## Ca$_{3}$AlO$_{4}$F (space group I4/mcm, no. 140)
SevenNet-0+D3(BJ) (machine-learned potential) results
lowest optical phonon frequency at Γ (imaginary shown as negative): 75.33 1/cm

## Cd3ZnSTe3 (space group R3m), -3% biaxial strain in the (11-20) plane
DFT-PBEsol results
lowest optical phonon frequency at Γ (imaginary shown as negative): 21.15 1/cm

## NaPVO$_{4}$ (space group I$\bar{4}$, no. 82), on the lattice of NaBVO4
DFT-PBEsol results
lowest optical phonon frequency at Γ (imaginary shown as negative): -89.96 1/cm

## MgCu2GeTe4 (space group I-42m), at 2 GPa
PET-OMat-S (machine-learned potential) results
lowest optical phonon frequency at Γ (imaginary shown as negative): 38.82 1/cm

## barium titanium trisulfide (space group C2/m, no. 12), on the lattice of BaHfS3
DFT-PBEsol results
lowest optical phonon frequency at Γ (imaginary shown as negative): -160.7 1/cm

## rock-salt indium monoarsenide, -1% biaxial strain in the (001) plane
GFN1-xTB (tight binding) results
lowest optical phonon frequency at Γ (imaginary shown as negative): 204.6 1/cm

## TaMo$_{3}$ (space group Immm, no. 71), +1.5% shear strain between [010] and [001]
EAM (force field) results
lowest optical phonon frequency at Γ (imaginary shown as negative): 138.2 1/cm

## NiB$_{4}$ (space group R$\bar{3}$m, no. 166), -2% biaxial strain in the (0001) plane
MACE-MPA-0 (machine-learned potential) results
lowest optical phonon frequency at Γ (imaginary shown as negative): 212.7 1/cm

## Pt5Zn (space group Cmmm)
MACE-MPA-0 (machine-learned potential) results
lowest optical phonon frequency at Γ (imaginary shown as negative): 80.80 1/cm

## gamma-gallium monoselenide, +1.5% shear strain between [11-20] and [1-100]
rVV10 results
lowest optical phonon frequency at Γ (imaginary shown as negative): 54.52 1/cm

## Sb$_{2}$S$_{2}$Se (space group R$\bar{3}$m, no. 166)
DFT (LDA) results
lowest optical phonon frequency at Γ (imaginary shown as negative): 59.83 1/cm

## tantalum(II) oxide (space group R$\bar{3}$m, no. 166), at 4 GPa
DFT-HSE06 results
lowest optical phonon frequency at Γ (imaginary shown as negative): 212.7 1/cm